Formula  Symmetry  Case  Method  Result
LiNbS₃  R3̄  -  SCAN+rVV10  orientationally averaged effective hole mass (harmonic average) 0.898 m0
Cs8SeSTe2  P2/m  on the lattice of Rb8SeSTe2  SCAN+rVV10  calculated E_g 2.17 eV